Simulation summary

| Crystal | Space group | System | Theory | Volume [Å³ per atom] |
|---|---|---|---|---|
| MgB$_2$SeS$_3$ | Cm | (100) in-plane biaxial strain of +2.25% | optPBE-vdW | 19.1 |